Calculated properties

r2SCAN gives monoclinic W2Co3Ir3 [Pm, No. 6] a N(EF) of 0.49 per eV per atom. r2SCAN predicts that monoclinic Y5SiS5 [C2/m, No. 12] has a N(EF) of 0.19 per eV per atom. r2SCAN predicts that tetragonal SrPd2GaGe [P4/nmm, No. 129] has a N(EF) of 0.54 per eV per atom. r2SCAN gives La3Ni3Cu [Cmcm] a N(EF) of 0.70 per eV per atom. r2SCAN gives LaPd6Ge4 [P-6m2] a N(EF) of 0.49 per eV per atom. r2SCAN gives orthorhombic Fe5B2 [Cmmm, No. 65] a N(EF) of 0.35 per eV per atom. r2SCAN predicts that CsCu2Se2 [I4/mmm] has a N(EF) of 0.52 per eV per atom. r2SCAN predicts that monoclinic CoFeS4 [P21/c, No. 14] has a N(EF) of 0.25 per eV per atom. r2SCAN predicts that hexagonal Ba3MgPt2O9 [P63/mmc, No. 194] has a N(EF) of 0.40 per eV per atom. r2SCAN predicts that monoclinic PtAl3 [P21/m, No. 11] has a N(EF) of 0.24 per eV per atom. r2SCAN gives Ba2Ag3GaGe4 [P-4m2] a N(EF) of 0.42 per eV per atom. r2SCAN predicts that MnCu3Au2 [Fddd] has a N(EF) of 0.31 per eV per atom. r2SCAN predicts that tetragonal Co4Pt5 [I4/mmm, No. 139] has a N(EF) of 0.73 per eV per atom. r2SCAN predicts that Sc2CrCo3 [P63/mmc] has a N(EF) of 0.79 per eV per atom. r2SCAN+rVV10 gives rhombohedral AgReBr6 [R-3, No. 148] a N(EF) of 0.43 per eV per atom. r2SCAN predicts that tetragonal Mg2Ir5AlP2 [P4/mbm, No. 127] has a N(EF) of 0.26 per eV per atom. r2SCAN gives tetragonal Y2HfInN [P4/mmm, No. 123] a N(EF) of 0.54 per eV per atom. r2SCAN gives trigonal Ba2Zn6In [P-3m1, No. 164] a N(EF) of 0.46 per eV per atom. r2SCAN gives tetragonal Sr2PdPt4Ge3 [P-4m2, No. 115] a N(EF) of 0.51 per eV per atom. r2SCAN predicts that tetragonal V5Pd4Pt [P4/mmm, No. 123] has a N(EF) of 1.00 per eV per atom. r2SCAN predicts that monoclinic Ta4Sn [C2/m, No. 12] has a N(EF) of 0.83 per eV per atom. r2SCAN+rVV10 gives monoclinic La4GaTeSe2 [P2/m, No. 10] a N(EF) of 0.56 per eV per atom. r2SCAN predicts that hexagonal Mg2ZrZn6 [P6/mmm, No. 191] has a N(EF) of 0.48 per eV per atom. r2SCAN gives tetragonal PrNi9Si2 [I41/amd, No. 141] a N(EF) of 0.58 per eV per atom.